Simulation summary

Calculations on tetragonal NiCaC (P4$_2$/mmc, tetragonal) (on the lattice of CaNiN) with PBEsol yield a minimum optical phonon frequency ω$_{min}$ at the Γ point (imaginary modes negative) of 109.2 1/cm.

Calculations on orthorhombic Al$_2$BiLaO$_6$ (Imm2, orthorhombic) (+3% uniaxial strain along [100], other dimensions held) with HSE06 yield a minimum optical phonon frequency ω$_{min}$ at the Γ point (imaginary modes negative) of 34.30 1/cm.